hydroxylated wz-ZnO(0001) with 5.6 bridging OH per nm², reaction O-H* + HfCl4 → O-HfCl3* + HCl (first ligand exchange), 1.08 nm² cell
functional: rev-vdW-DF2//r2SCAN+rVV10
remark: not checked against measurements; the polar slab has an unscreened field
E(separated products) − E(separated reactants): -1.72 eV
reaction energy ΔE, separated reactants → separated products, at the most favorable site found: -2.16 eV

c-diindium trioxide, Au at an interstitial site (Auᵢ)
functional: r2SCAN with HSE06 band edges
remark: a lower state may be missing; a further charge may be stable; the carriers may be the host's own; a charge may not be stable
q_max (stable charge states): 4 e

bare (111) face of copper, reaction [C6H4N3]* + Hf(NMe2)4 → NMe2* + [C6H4N3]Hf(NMe2)3* (Hf(NMe2)4 = tetrakis(dimethylamido)hafnium) at a full inhibitor layer of benzotriazole (bound by benzotriazole → C6H4N3* + ½ H2; 4.7 per nm²), less one molecule per cell,, 1.48 nm² cell
functional: r2SCAN+rVV10
remark: not checked against measurements
adsorbed-product state energy with respect to the isolated reactants: 0.63 eV

gas-phase reaction Nb(OiPr)5 → Nb(OiPr)4 + OiPr
functional: a collision-limit estimate on r2SCAN-D4//PBE0-D3(BJ)
remark: not checked against measurements
log₁₀ of the upper-bound high-pressure-limit rate coefficient in s⁻¹ at 200 °C: -21.0
log₁₀ of the upper-bound high-pressure-limit rate coefficient in s⁻¹ at 300 °C: -13.7
log₁₀ of the upper-bound high-pressure-limit rate coefficient in s⁻¹ at 400 °C: -8.6

nitrogen- and fluorine-doped TiO₂ anatase (1 N and 1 F in place of oxygen in 16 formula units), lowest arrangement found, stress-free
functional: LDA
remark: the same calculation in r2SCAN+rVV10 missed its lab check; these methods wrongly put other TiO2 phases below rutile
energy with the rutile phase taken as zero: -31.1 meV per formula unit

hydrogen interstitial near the heterointerface of an amorphous Al₂O₃ film on amorphous InGaZnO₄, 0.1 Å into the amorphous Al2O3 from interface 2, bonded to 1 O at charge +1, bonded to 1 Ga at charge -1
functional: HSE06
remark: one site in one model; shallow levels aren't counted; its depth differs with its charge
q for E_VBM ≤ EF ≤ E_CBM in a-InGaZnO₄: 1 e

adsorbate-free Si(001)-(2x1), band of the bend of SiH bonded to Ge and two Si (2 modes per cell) at the reacting site after the step SiH2Cl2(g) → SiHCl2* + H* (at the two atoms of one dimer (bare Si and bare Ge)), 2.4 nm² cell
functional: rev-vdW-DF2
remark: not checked against measurements; the product may have lower forms
integrated IR absorption intensity per cell, polarised along the surface normal: 0.3 km/mol

single Br atom on free-standing nanoporous graphene (one hexagon of six C atoms removed, 6 pore-edge atoms substituted by N)
functional: RPBE-D3(0) on r2SCAN+rVV10 geometries
remark: barely checked against measurements
Eb (most stable site, vs. free atom, positive when bound): 0.49 eV
energy relative to ½ Br2 (at its deepest site): 0.63 eV